{"compound": "ClF3 adsorbed on Ge(100)-(2×1), with one OH and one H on each dimer, and every OH on the same side of the row", "system": "coverage 0.78 per nm², reacted: split into FCl (unbound) and 2 × F (on Ge), 2 Cl-F bonds opened", "method": "RPBE-D3//r2SCAN+rVV10", "remark": "not checked against measurements; other products may be lower", "reactive adsorption energy from the gas (negative if exothermic) [eV]": -4.72}